Calculated properties

crystal; symmetry; system; functional; remark; result
Hf₂TaC₂N; P3m1; neutral antisite N on the C sublattice (next to 3 Hf and 3 Ta), 54 atoms per supercell; r2SCAN; -; near-Fermi-level density of states (DOS, window half-width ≈ 0.4 eV) 0.252 states/eV per atom
MgVO₃(010) slab; Cmcm; 20.3 Å slab; HSE12s; -; IP 7.6 eV
CuTiGe; P63mc; -; WC; -; near-Fermi-level density of states (DOS, window half-width ≈ 0.2 eV) 0.486 states/eV per atom
Sn2O3; C2/m; -; LDA; -; atomic volume 15 Å3/atom
MgY₈S₄; C2/m; neutral C in an interstitial position, 26 atoms per supercell; r2SCAN; -; near-Fermi-level density of states (DOS, window half-width ≈ 0.4 eV) 0.639 states/eV per atom
FeSeS; P2₁/c; neutral antisite Se on the S sublattice, 24-atom simulation cell, with respect to the elemental phases; SCAN; doubtful: it includes the strain energy of another functional's geometry; formation energy E_f 0.5 eV
Mn₃Ga₂Al₂(100) slab; C2/m; 8.1 Å slab; PBEsol+DMFT; -; calculated energy band gap 0.0 eV
Hf₄C₂SbAs; P-6m2; Nb atom occupying a Hf lattice site (site 1 of 2), substitution level 1/16; SevenNet-0 (machine-learned potential); -; substitution energy E_sub 0.7 eV
ZrTiPd2Cu2Al2; P-4m2; neutral Ti-on-Zr antisite, 32-atom cell; HSE06; -; near-Fermi-level density of states (DOS, window half-width ≈ 0.4 eV) 0.345 states/eV per atom
Hf₂ZnC(11-20) slab; R-3m; 4.9 Å slab; LDA; doubtful: it includes the strain energy of another functional's geometry; surface energy 2.8 J m⁻²
MgPtGa₃(100) slab; I4mm; 7.6 Å slab; r2SCAN+rVV10; doubtful: it includes the strain energy of another functional's geometry; surface energy 1.1 J m⁻²
Cd₄S₃Se(010) slab; C2/m; 5.8 Å slab; HSE06; -; near-Fermi-level density of states (DOS, window half-width ≈ 0.2 eV) 0.132 states/eV per atom